Within DFT (PBEsol), a neutral B interstitial in Mg14NiSn (P-6m2) (32-atom cell) is found to have a max. displacement of host atoms of 0.628 Å.
Neutral H at an interstitial site in Al2 Co2 Ti1 (I4/mmm, no. 139) (calculated in a cell of 25 atoms) was studied in r2SCAN meta-GGA, where its max. displacement of host atoms equals 0.065 Å.
Within r²SCAN+D3(BJ), the neutral Hf self-interstitial in Hf1 S6 V1 Zr1 (R3, no. 146) (calculated in a cell of 36 atoms) is found to have a max. displacement of host atoms of 0.419 Å.
The neutral K self-interstitial in H6 K2 Na1 Rh1 (P-3m1, no. 164) (calculated in a cell of 30 atoms) was studied in r2SCAN meta-GGA, where its max. displacement of host atoms equals 2.116 Å.
A neutral O interstitial in BaOsBiO6 (P312) (27-atom cell) was studied in r2SCAN meta-GGA, where its max. displacement of host atoms equals 0.706 Å.
Neutral Ar at an interstitial site in Cr2 Ga1 Se4 (Fd-3m, no. 227) (calculated in a cell of 28 atoms) was studied in r2SCAN meta-GGA, where its max. displacement of host atoms equals 1.708 Å.
Neutral F at an interstitial site in Cd2 O6 Sn3 Zn1 (Cm, no. 8) (calculated in a cell of 24 atoms) was studied in r²SCAN+D3(BJ), where its max. displacement of host atoms equals 0.482 Å.
A neutral La vacancy (site 3 of 5) in In1 La12 Y3 (P4/mmm, no. 123) (calculated in a cell of 32 atoms) was studied in r2SCAN meta-GGA (remark: doubtful: the cells may differ in a second way, such as a distortion that only some of them made, so their differences needn't come from the stated change), where its max. displacement of host atoms equals 1.155 Å.
Within r2SCAN meta-GGA, neutral H at an interstitial site in ordered Cd0.8Hg0.2Te (Cm, no. 8) (calculated in a cell of 30 atoms) is found to have a max. displacement of host atoms of 0.557 Å.
Within r2SCAN meta-GGA, the neutral Zn self-interstitial in ordered Hg0.5Zn0.5Te (P1, no. 1) (calculated in a cell of 24 atoms) is found to have a max. displacement of host atoms of 3.416 Å.
Within r2SCAN meta-GGA, neutral C at an interstitial site in Hf2 N3 Sc2 (P-1, no. 2) (calculated in a cell of 28 atoms) is found to have a max. displacement of host atoms of 0.093 Å.
Within r2SCAN meta-GGA, neutral Li at an interstitial site in Pb3 Se4 Sn1 (I4/mmm, no. 139) (calculated in a cell of 32 atoms) (remark: doubtful: the cells may differ in a second way, such as a distortion that only some of them made, so their differences needn't come from the stated change) is found to have a max. displacement of host atoms of 0.371 Å.
The neutral Sr self-interstitial in Hf1 Ir1 O6 Sr2 (C2/m, no. 12) (calculated in a cell of 30 atoms) was studied in r2SCAN meta-GGA, where its max. displacement of host atoms equals 1.343 Å.
A neutral S vacancy in ordered BeHgS0.5Te1.5 (Pmm2, no. 25) (calculated in a cell of 32 atoms) was studied in r2SCAN meta-GGA, where its max. displacement of host atoms equals 0.853 Å.
Within r2SCAN meta-GGA, the neutral Mg self-interstitial in Cd3 Mg3 S4 Te2 (Cm, no. 8) (calculated in a cell of 36 atoms) is found to have a max. displacement of host atoms of 3.436 Å.
Within r2SCAN meta-GGA, the neutral O self-interstitial in Ba2 Mg1 O6 Sb1 (Fm-3m, no. 225) (calculated in a cell of 30 atoms) is found to have a max. displacement of host atoms of 0.498 Å.
Within r2SCAN meta-GGA, a neutral Pt interstitial in Y3PtAuAgIn3 (P3) (27-atom cell) is found to have a max. displacement of host atoms of 0.498 Å.
A neutral Bi vacancy in Bi1 Hg1 P1 Sr2 (P21/m, no. 11) (calculated in a cell of 30 atoms) was studied in r2SCAN meta-GGA, where its max. displacement of host atoms equals 0.766 Å.
Within r2SCAN meta-GGA, a neutral B interstitial in Ta3W2Mo3 (R-3m) (32-atom cell) is found to have a max. displacement of host atoms of 0.430 Å.
The neutral Al self-interstitial in Ag1 Al6 (R-3m, no. 166) (calculated in a cell of 28 atoms) was studied in r2SCAN meta-GGA, where its max. displacement of host atoms equals 0.721 Å.
Within r2SCAN meta-GGA, the neutral Pd self-interstitial in Pd7 Sb2 Sn1 (I4/mmm, no. 139) (calculated in a cell of 30 atoms) is found to have a max. displacement of host atoms of 0.168 Å.
Within r2SCAN meta-GGA, neutral H at an interstitial site in Ga1 Mg3 Sn4 (Pmmm, no. 47) (calculated in a cell of 32 atoms) is found to have a max. displacement of host atoms of 0.305 Å.
Within r2SCAN meta-GGA, the neutral C self-interstitial in C1 Cr4 N3 Nb4 (Amm2, no. 38) (calculated in a cell of 24 atoms) is found to have a max. displacement of host atoms of 0.291 Å.
Within r2SCAN meta-GGA, the neutral In self-interstitial in ordered Sc0.2In0.4Ga0.4N (Cm, no. 8) (calculated in a cell of 30 atoms) is found to have a max. displacement of host atoms of 2.123 Å.
Within r2SCAN meta-GGA, a neutral V interstitial in Zr3Ti3V4Si6 (Amm2) (32-atom cell) is found to have a max. displacement of host atoms of 0.344 Å.
A neutral Si vacancy (site 3 of 5) in C3 Si5 (P3m1, no. 156) (calculated in a cell of 32 atoms) was studied in r2SCAN meta-GGA, where its max. displacement of host atoms equals 0.406 Å.
The neutral P self-interstitial in Cu3 Na2 P2 Rb1 (R-3m, no. 166) (calculated in a cell of 32 atoms) was studied in r2SCAN meta-GGA, where its max. displacement of host atoms equals 1.104 Å.
Neutral Li at an interstitial site in Ga1 In6 N8 Y1 (P-42m, no. 111) (calculated in a cell of 32 atoms) was studied in r2SCAN meta-GGA, where its max. displacement of host atoms equals 0.130 Å.
Within r2SCAN meta-GGA, neutral antisite As on the P sublattice in As2 Ca3 P1 (P-62m, no. 189) (calculated in a cell of 36 atoms) is found to have a max. displacement of host atoms of 0.055 Å.
Within DFT (PBEsol), neutral Li at an interstitial site in ordered GeS0.5Te0.5 (Cc, no. 9) (calculated in a cell of 32 atoms) is found to have a max. displacement of host atoms of 0.443 Å.
Neutral O at an interstitial site in B1 In2 N1 P2 (P3m1, no. 156) (calculated in a cell of 24 atoms) was studied in DFT (PBEsol), where its max. displacement of host atoms equals 0.794 Å.
Within r2SCAN meta-GGA, the neutral Ge self-interstitial in Al2 Ge1 La2 (Cmcm, no. 63) (calculated in a cell of 30 atoms) is found to have a max. displacement of host atoms of 1.429 Å.